First-principles data

| crystal | system | theory | remark | net s spin on the atom (in its PAW sphere) [electrons] | net p spin on the atom (in its PAW sphere) [electrons] |
|---|---|---|---|---|---|
| InGaZnO4 in the amorphous state | O atom (neighbours Zn at 1.92 Å (which has 4 O), In at 2.09 Å (5 O), In at 2.13 Å (5 O); 2.6 Å from the defect) at an O vacancy (charge +1; the missing O was bonded to 2 In, 1 Ga and 1 Zn; nearest metals In at 1.8 Å, In at 2.1 Å, Ga at 2.1 Å, Zn at 2.7 Å and In at 3.1 Å) | HSE06 on r²SCAN geometries | a learned potential made the glass | 0.010 | 0.046 |